Calculated properties

| Formula | Symmetry | Functional | Remark | ΔE_mix vs. I-42d ZnSiP2 and I-42d ZnSiAs2 [meV per atom] |
|---|---|---|---|---|
| Zn2Si2AsP3 | C2, No. 5 | r2SCAN50 | doubtful: it includes the strain energy of another functional's geometry | 3.882 |